DFT results

formula & space group & system & method & result \\
\hline
Mg1 Mo1 Zr2 & P4/mmm, no. 123 & - & PBEsol & energy of formation -0.01 eV per atom \\
Ca1 O6 P1 Pd1 & P312, no. 149 & - & LDA & volume 11.0 Å³ per atom \\
ZrP2O6H2 & P-3m1 & -0.8% biaxial strain in the (0001) plane & r2SCAN & computed smallest direct gap 5.061 eV \\
Au2 Mn1 Pd6 & C2/m, no. 12 & - & r2SCAN & volume 15.5 Å³ per atom \\
Au2 Nb1 Zn1 & Fm-3m, no. 225 & - & r2SCAN & computed band gap 0.00 eV \\
Ag1 Au1 Br4 & C2/m, no. 12 & - & PET-MAD-S 1.6+D3(BJ) (machine-learned potential) & energy of formation -0.43 eV per atom \\
Co1 Cu1 Ti1 & I4mm, no. 107 & - & TM & net moment 0.20 μB per atom \\
Ag9 In1 Sn2 & P-6m2, no. 187 & - & PBEsol & lattice constant a 3.035 Å; lattice constant c 27.93 Å; density 9.859 g/cm³; mean distance to the nearest neighbour 2.874 Å \\